Simulation summary

Formula & Space group & Theory & Result \\
\hline
CuNi$_{8}$La$_{3}$ & R3m & r²SCAN & bare plasma frequency ω$_{pl}$ 1.76 eV; root-mean-square Fermi velocity 1.80 ×10⁵ m/s; electrical resistivity times electron MFP 30.4 ×10⁻¹⁶ Ω m²; lowest plasma frequency ω$_{p}$ 1.57 eV; maximum Drude plasma frequency 1.84 eV; best-axis ρλ 27.8 ×10⁻¹⁶ Ω m² \\
fcc Li & - & r²SCAN & spectral reflectance R(λ) at 450 nm 96 %; spectral reflectance R(λ) at 550 nm 97 %; spectral reflectance R(λ) at 633 nm 97 %; spectral reflectance R(λ) at 650 nm 97 % \\